DFT results

HSE06 gives La$_{4}$Ti$_{2}$Zn$_{2}$Bi$_{3}$AsO$_{4}$ (space group Fmm2) (remark: doubtful: it includes the strain energy of another functional's geometry) a ΔE$_{mix}$ vs. P$\bar{4}$m2 La$_{2}$TiZnAs$_{2}$O$_{2}$ and P$\bar{4}$m2 La$_{2}$TiZnBi$_{2}$O$_{2}$ of 8.247 meV per atom.